Simulation summary

With r2SCAN, we obtain for cubic CaO₃Si perovskite (remark: without LO-TO splitting) a maximum zone-center phonon frequency (no LO-TO splitting) of 739 cm-1.